DFT results

Formula & Space group & Case & Functional & Remark & Result \\
\hline
VMo & Fd3̄m, no. 227 & neutral molybdenum vacancy (Vac_Mo), V-rich environment, 32 atoms per supercell & OFR2 & doubtful: it includes the strain energy of another functional's geometry & formation energy E_f 3.59 eV \\
YPt2In & P21/m & (010) surface, 8.7 Å film & WC & doubtful: it includes the strain energy of another functional's geometry & surface energy per unit area 1.58 J/m² \\
MgHg2SeTe2 & Cm & (010) surface, 4.5 Å film & DFT (PBEsol) & - & calculated VBM–CBM gap 1.73 eV \\
Rb₂Sn₂O₃ & R3̄m, no. 166 & bismuth substituting for tin (BiSn), with 25% bismuth & DFT (PBEsol) & doubtful & total spin moment ms of the cell 0.264 Bohr magnetons; highest spin moment of any atom 0.042 Bohr magnetons \\
vacancy-ordered double perovskite Rb₂TeI₆ & P4/mnc, no. 128 & neutral tellurium vacancy (VTe), 36-atom simulation cell, with respect to the elemental phases & r2SCAN meta-GGA & doubtful: the cell, or its vacuum, may be too small for this result & formation energy E_f 2.76 eV \\
BaScAs & P4/nmm, no. 129 & (101) surface, film thickness 4.0 Å & r²SCAN+SOC & doubtful: it includes the strain energy of another functional's geometry & surface energy per unit area 0.68 J/m² \\
Sr6AuN & C2/m & C substituting for N, 1 in 4 & r²SCAN+D4+SOC & - & density of states N(E) averaged over approximately EF ± 0.4 eV 0.752 states/eV per atom \\
BeGeN2 & I-42d & (110) surface, 8.9 Å film & DFT (PBEsol) & - & ionization energy 6.01 eV \\